DFT results

| formula | space group | system | functional | remark | formation energy with Fermi level in mid gap [eV] | most stable charge with Fermi level in mid gap [e] |
|---|---|---|---|---|---|---|
| tetragonal MgZnSe₂ | P4̄m2, No. 115 | interstitial Li, an ordered alloy, with the pure elements as reservoirs | rev-vdW-DF2 with HSE06 band edges | a lower state may be missing; not checked against measurements | -1.15 | 1 |
| monoclinic As₂Se₃ | - | interstitial Pt, with the pure elements as reservoirs | rev-vdW-DF2 with HSE06 band edges | a lower state may be missing; not checked against measurements | 0.43 | 0.00 |
| cubic Al₈SbAs₇ | F4̄3m, No. 216 | Bi-on-As substitution, an ordered alloy, on the 4b site with 4 Al neighbours at a mean 2.48 Å, with the pure elements as reservoirs | rev-vdW-DF2 with HSE06 band edges | not checked against measurements | 1.53 | 0.00 |
| tetragonal PbTiO3 | P4mm | Pd on Pb's site, with the pure elements as reservoirs | rev-vdW-DF2 with HSE06 band edges | not checked against measurements | 2.57 | 0.00 |
| rock-salt PbSe | Fm-3m | interstitial K, with the pure elements as reservoirs | rev-vdW-DF2 with HSE06 band edges | a lower state may be missing; the guest may have taken a host atom's site; not checked against measurements | 0.79 | 1 |
| argutite (GeO₂) | - | Be-on-Ge substitution, with the pure elements as reservoirs | rev-vdW-DF2 with HSE06 band edges | not checked against measurements | 1.14 | -2 |
| rhombohedral BaTiO3 | R3m | Zn on Ti's site, with the pure elements as reservoirs | rev-vdW-DF2 with HSE06 band edges | not checked against measurements | 6.38 | -2 |
| orthorhombic Si₂CN₄ | Aea2, No. 41 | Pt-on-Si substitution, with the pure elements as reservoirs | r2SCAN with HSE06 band edges | not checked against measurements | 7.36 | -1 |